First-principles data

1. Mg₄RbSb₃ in P4/mmm, -0.5% uniaxial strain along [001]: DFT (PBEsol) theoretical band gap 0.69 eV
2. MnMg₂IBr₅ in Cm, spins alternating (010) planes: r2SCAN meta-GGA theoretical band gap 3.08 eV